Calculated properties

With r2SCAN+rVV10, we obtain for CdH₃SI₃ (No. 6) a formation energy per atom of -0.3 eV/atom.

Calculations on Ca₂YMgS₄ (No. 10) with DFT (r2SCAN) yield a spectral width of the indefinite-permittivity range of 0.00 eV and a mean imaginary dielectric constant ε₂ due to interband transitions at wavelengths of 800 to 2500 nm of 0.54.

Calculations on LaRhPt₄ (No. 65) with DFT (r2SCAN) yield a worst-axis ρ0λ of 18.0 ×10⁻¹⁶ Ω m².

Calculations on ScZrTi₂As₂ (No. 107) with DFT (r2SCAN) yield a shortest Ti–Ti distance of 2.69 Å, a Ti–As nearest-neighbor distance of 2.71 Å, a Zr–As nearest-neighbor distance of 2.77 Å and a Sc–As nearest-neighbor distance of 2.78 Å.

With DFT (r2SCAN), we obtain for Mo2RhPt5 (Amm2) an unscreened Drude plasma energy of 4.13 eV, a minimum unscreened plasma energy over polarizations of 2.60 eV, a fraction of incident sunlight absorbed by an opaque specimen of 33 %, a visible light transmittance of a 10 nm film of 10 %, a spectral width of the indefinite-permittivity range of 0.00 eV and a mean imaginary dielectric constant ε₂ due to interband transitions at wavelengths of 800 to 2500 nm of 62.

With DFT (r2SCAN), we obtain for Sc3CoGa3 (C2/m) a highest spin moment in any atom-centred sphere of 1.24 Bohr magnetons.

Calculations on Hf3Pd4In (P4/mmm) with DFT (r2SCAN) yield a per-atom electron population of the occupied In(5p) states of 2.5 and a normalized first moment of the occupied In 5p projected density of states about EF of -3.22 eV.

With DFT (r2SCAN), we obtain for PaCoGeH (No. 187) a Re εr at 633 nm wavelength of 6.1 and an imaginary permittivity ε″ at 633 nm of 28.

With DFT (r2SCAN), we obtain for LaHfIr₂Al (No. 119) an average Bader charge of La of 1.57 e, an average Bader charge of Hf of 1.55 e, an average Bader charge of Ir of -2.43 e and an average Bader charge of Al of 1.73 e.

Calculations on Ti₂Ta₃Al₃ (No. 47) with DFT (r2SCAN) yield an interband ε2 at 3 eV of 19 and an interband ε2 at 5 eV of 9.2.

Calculations on TlMnIO₆ (No. 149) with r2SCAN + SOC yield a MAE/V of 0.073 MJ/m³ and a magnetic anisotropy energy (MAE) of 0.063 meV per magnetic atom.

Calculations on Zr₆NiPb₂ (No. 189) with DFT (r2SCAN) yield a Fermi-level DOS projected onto Zr 4d orbitals (per eV per Zr atom) of 1.03, a Fermi-level DOS projected onto Ni 3d orbitals (per eV per Ni atom) of 0.45, a Fermi-level DOS projected onto Pb 6s orbitals (per eV per Pb atom) of 0.008 and a Fermi-level DOS projected onto Pb 6p orbitals (per eV per Pb atom) of 0.23.

Calculations on Ca2IrSn2 (C2/m) with DFT (r2SCAN) yield a wavelength of the dip in reflectivity of 540 nm and a R at the reflectance dip of 42 %.

Calculations on Ba₃SiI₂ (No. 70) with r2SCAN+rVV10 yield an energy above hull (E_hull) of 0.0 meV atom⁻¹, a cohesive energy per atom of 3.74 eV/atom, a crystallographic density Dx of 4.43 g cm⁻³ and a spin-orbit-corrected formation energy per atom of -1.336 eV/atom.

With DFT (r2SCAN), we obtain for ZnRh₂O₄ (No. 227) a Zn–O nearest-neighbor distance of 1.99 Å and a Rh–O nearest-neighbor distance of 2.05 Å.

With DFT (r2SCAN), we obtain for FePtCu (No. 11) a Fermi-level DOS projected onto Fe 3d orbitals (per eV per Fe atom) of 0.62, a Fermi-level DOS projected onto Pt 5d orbitals (per eV per Pt atom) of 0.32 and a Fermi-level DOS projected onto Cu 3d orbitals (per eV per Cu atom) of 0.10.

With r2SCAN+U, we obtain for RbCr₃O₅ (No. 12) an atomic volume of 12 Å³ per atom.

Calculations on MgWNi₆ (No. 123) with DFT (r2SCAN) yield a worst-axis ρ0λ of 46.1 ×10⁻¹⁶ Ω m².

Calculations on Ra₂PuTiO₆ (No. 225) with DFT (r2SCAN) yield a magnitude of ms(Pu) with SOC of 3.35 Bohr magnetons.

With DFT (r2SCAN), we obtain for LaAs₂P (No. 6) an atomic volume of 24 Å³ per atom.

With DFT (r2SCAN), we obtain for Ba₂PdAu (No. 123) a mean imaginary dielectric constant ε₂ due to interband transitions at wavelengths of 800 to 2500 nm of 5.2.

With DFT (r2SCAN), we obtain for Ni4ZnAl5 (P4/mmm) a calculated bandgap of 0.0 eV.

With DFT (r2SCAN), we obtain for Rb₂HgZn₃F₁₂ (No. 11) an atomic volume of 15 Å³ per atom.

With r2SCAN+rVV10, we obtain for Fr₂LiAcCl₆ (No. 225) an average Bader volume per Fr atom of 43.1 Å^3, an average Bader volume per Li atom of 3.7 Å^3, an average Bader volume per Ac atom of 23.5 Å^3 and an average Bader volume per Cl atom of 33.9 Å^3.